Compound  Symmetry  Functional  Average volume per atom [Å3/atom]
Co₈RhPt  P4/m  r²SCAN  12